DFT results

When the point defect Sr(Ca) (next to 12 Au and 2 Ca) in Ca2Au3Bi (space group P6/mmm) (site fraction 1/12) is calculated with hybrid DFT (HSE06), the substitution energy is -0.10 eV.